Calculated properties

## gas-phase ion-pair formation e⁻ + ZnMe(OSiMe3) → ZnMe⁺ + OSiMe3⁻ + e⁻
B2GP-PLYP-D3(BJ)//ωB97X-D3(BJ) results
remark: not checked against measurements
minimum energy thermochemically required for the reaction at 0 K: 8.97 eV

## amorphous InGaZnO4 of low density (5.53 g/cm³), Zn atom (bonded to 4 O; 3.42 Å from the defect) at an O vacancy holding one H (charge +1; as H on metal; the missing O was bonded to 3 Ga and 1 Zn; nearest metals Ga at 2.1 Å, Zn at 2.2 Å, Ga at 2.4 Å, Ga at 2.5 Å and Ga at 3.1 Å)
LAK on r2SCAN geometries results
remark: such values missed their lab check; a learned potential made the glass; the structure isn't a minimum in HSE06
electric quadrupole interaction constant C_Q(⁶⁷Zn): -26.7 MHz